First-principles data

* potassium nickel hydride KNiH3 (P6_3/mmc, no. 194): DFT (r2SCAN) H2 release energy 0.77 eV per molecule, mass of H2 liberated in step 1 per unit mass of starting material 2.00 %
* Ca2FeH6 (Fm-3m): DFT (r2SCAN) H2 release energy 1.42 eV per molecule, mass of H2 liberated in step 1 per unit mass of starting material 1.42 %